Compound; Space group; System; Theory; Result; expt.
orthorhombic TaW2VO8; Cmm2; -; r²SCAN; "ρ 9.161 g/cm^3; average distance from each atom to its closest neighbor 1.956 Å; lattice constant a 6.805 Å; lattice parameter b 6.838 Å; c-axis length 5.668 Å; mean W-site bond distance (CN = 6) 1.998 Å"; -
monoclinic ordered Mg0.375Zn0.625S; Pm; -; PBE; "ρ 3.057 g/cm^3; average distance from each atom to its closest neighbor 2.365 Å; lattice constant a 6.698 Å; lattice parameter b 7.883 Å; c-axis length 6.750 Å; lattice angle β of the conventional cell 90.22 °"; -
γ-VH2; Fm-3m; -; PBE; "ρ 4.717 g/cm^3; average distance from each atom to its closest neighbor 1.823 Å; lattice constant a 4.209 Å; mean V-site bond distance (CN = 8) 1.823 Å"; density = 4.51 g/cm³, a = 4.27 Å (γ, fcc)
hexagonal ordered W0.5Mo0.5S2; P-6m2; -; rVV10; "ρ 6.080 g/cm^3; average distance from each atom to its closest neighbor 2.438 Å; lattice constant a 3.214 Å; c-axis length 12.45 Å; mean S-site bond distance (CN = 3) 2.438 Å"; -
tetragonal CoTi; P4/mmm; at a pressure of 9 GPa; PBEsol; "ρ 7.329 g/cm^3; average distance from each atom to its closest neighbor 2.505 Å; mean Co-site bond distance (CN = 12) 2.634 Å"; -
orthorhombic InB5P6; Amm2; -; rev-vdW-DF2; "ρ 2.823 g/cm^3; average distance from each atom to its closest neighbor 1.904 Å; lattice constant a 7.013 Å; lattice parameter b 3.308 Å; c-axis length 17.99 Å; mean In-site bond distance (CN = 3) 2.287 Å"; -
tetragonal CoMnO2; I41/amd; -; PBE; "ρ 6.056 g/cm^3; average distance from each atom to its closest neighbor 2.095 Å; lattice constant a 4.352 Å; c-axis length 8.448 Å; mean Co-site bond distance (CN = 6) 2.166 Å"; -
orthorhombic BAlN2; Pmn21; -; PBEsol; "ρ 3.415 g/cm^3; average distance from each atom to its closest neighbor 1.636 Å; lattice constant a 2.821 Å; lattice parameter b 5.044 Å; c-axis length 4.498 Å; mean B-site bond distance (CN = 4) 1.636 Å"; -
orthorhombic MoTa2CN2; Amm2; -; PBE; "ρ 12.01 g/cm^3; average distance from each atom to its closest neighbor 2.069 Å; lattice constant a 2.900 Å; lattice parameter b 9.167 Å; c-axis length 5.180 Å; mean Mo-site bond distance (CN = 3) 2.018 Å"; -
MgTe; Fm-3m; at 3 GPa; PBE; "ρ 5.010 g/cm^3; average distance from each atom to its closest neighbor 2.931 Å; minimum distance from Mg to any other atom 2.931 Å"; MgTe (hexagonal, P63mc) at ambient pressure: density = 3.86 g/cm³
cubic Co4MoTi; F-43m; -; PBEsol; "ρ 8.970 g/cm^3; average distance from each atom to its closest neighbor 2.444 Å; lattice constant a 6.550 Å; mean Ti-site bond distance (CN = 16) 2.745 Å"; -
orthorhombic PdNbSi2; Pmma; -; PBEsol; "ρ 7.205 g/cm^3; average distance from each atom to its closest neighbor 2.526 Å; lattice constant a 7.048 Å; lattice parameter b 3.604 Å; c-axis length 4.636 Å; mean Nb-site bond distance (CN = 7) 2.662 Å"; -
SnGe2O6; C222; -; PBEsol; "ρ 3.628 g/cm^3; average distance from each atom to its closest neighbor 1.759 Å; lattice constant a 5.493 Å; lattice parameter b 9.794 Å; c-axis length 6.126 Å; mean Ge-site bond distance (CN = 4) 1.737 Å"; -
ThPd2Ge2; I4/mmm; -; r²SCAN; "ρ 10.36 g/cm^3; average distance from each atom to its closest neighbor 2.652 Å; lattice constant a 4.312 Å; c-axis length 10.18 Å; mean Pd-site bond distance (CN = 4) 2.525 Å"; -
HfZr2Si3C6; P31m; -; PBE; "ρ 5.336 g/cm^3; average distance from each atom to its closest neighbor 1.961 Å; lattice constant a 5.858 Å; c-axis length 5.416 Å; mean Zr-site bond distance (CN = 4) 2.149 Å"; -
tetragonal NbAlSr2O6; P4/mmm; -; r²SCAN; "ρ 5.392 g/cm^3; average distance from each atom to its closest neighbor 2.084 Å; lattice constant a 3.932 Å; c-axis length 7.792 Å; mean Nb-site bond distance (CN = 6) 1.962 Å"; -